Computed values

LDA predicts that Cd2Zn3S2Se3 in Imm2, #44 has a hole effective mass (harmonic mean over directions) of 0.209 m_e.
GGA-PBEsol gives ScLuS3 in Pnma, #62 a hole effective mass (harmonic mean over directions) of 0.503 m_e.
BEEF-vdW gives BiSbSi2O7 in C2 a hole effective mass (harmonic mean over directions) of 1.022 m_e.
r2SCAN+rVV10 predicts that a two-dimensional (2D) nanosheet of germanium selenide in R-3m, #166 (N = 3 layers) has a hole effective mass (harmonic mean over directions) of 0.286 m_e.
GGA-PBEsol predicts that B4PAsSb2 in R3m, #160 has a hole effective mass (harmonic mean over directions) of 0.236 m_e.
r2SCAN+D3(BJ)-ATM predicts that W2Se3Te in P2/m, #10 has a hole effective mass (harmonic mean over directions) of 0.984 m_e.
HLE16 gives BeCdSe2 in I-42d a hole effective mass (harmonic mean over directions) of 0.587 m_e.
rev-vdW-DF2 predicts that GaAl2B2As5 in R3m, #160 (remark: doubtful: the gap is so narrow that the bands may be inverted) has a hole effective mass (harmonic mean over directions) of 0.199 m_e.